Computed values

LAK on r2SCAN geometries predicts that a Ga atom (neighbours O at 1.89, 1.90, 1.98, 2.02, 2.08 and 2.11 Å; nearest metal Ga at 2.94 Å; 4.27 Å from the defect) at an O vacancy (charge +1; the missing O was bonded to 4 Ga; nearest metals Ga at 1.7 Å, Ga at 2.1 Å, Ga at 2.2 Å, Ga at 2.3 Å and Ga at 3.3 Å) in amorphous-phase Ga₂O₃ (remark: not checked against measurements; a learned potential made the glass; the isotropic part lacks core polarization; this form is never the stable one in HSE06) has an a_iso for ⁶⁹Ga of 57.8 MHz, a ⁶⁹Ga principal HFCC (smallest in magnitude) of 54.5 MHz, a principal ⁶⁹Ga HFCC (middle in magnitude) of 54.8 MHz and a largest-magnitude principal value of the ⁶⁹Ga hyperfine tensor of 64.0 MHz. HSE06 on r2SCAN geometries predicts that a Ga atom (neighbours O at 1.82, 1.82, 1.89 and 1.89 Å; nearest metal Zn at 2.90 Å; 4.36 Å from the defect) at interstitial H (charge 0; as H on metal; nearest metals Zn at 1.8 Å, In at 2.2 Å, In at 3.0 Å, Zn at 3.1 Å and Zn at 3.3 Å) in low-density amorphous InGaZnO₄ (5.53 g/cm³) (remark: a learned potential made the glass; the structure isn't a minimum in HSE06; this method's Ga and In couplings were 30 to 70% too small in two measured radicals; the isotropic part lacks core polarization; this form is never the stable one in HSE06) has an a_iso for ⁶⁹Ga of 12.8 MHz, a ⁶⁹Ga principal HFCC (smallest in magnitude) of 10.9 MHz, a principal ⁶⁹Ga HFCC (middle in magnitude) of 11.1 MHz and a largest-magnitude principal value of the ⁶⁹Ga hyperfine tensor of 16.6 MHz. HSE06 on r2SCAN geometries predicts that a Ga atom (neighbours O at 1.81, 1.84 and 1.86 Å; nearest metal Ga at 2.84 Å; 1.74 Å from the defect) with the most spin in its sphere at an O vacancy holding one H (charge 0; as H on metal; the missing O was bonded to 3 Ga; nearest metals Ga at 1.6 Å, Ga at 1.7 Å, Ga at 1.9 Å, Zn at 3.2 Å and Ga at 3.3 Å) in amorphous gallium-zinc oxide (5:1 Ga:Zn) (remark: not checked against measurements; a learned potential made the glass; this method's Ga and In couplings were 30 to 70% too small in two measured radicals; the isotropic part lacks core polarization; this form is never the stable one in HSE06) has an a_iso for ⁶⁹Ga of 1664 MHz, a ⁶⁹Ga principal HFCC (smallest in magnitude) of 1599 MHz, a principal ⁶⁹Ga HFCC (middle in magnitude) of 1600 MHz and a largest-magnitude principal value of the ⁶⁹Ga hyperfine tensor of 1792 MHz.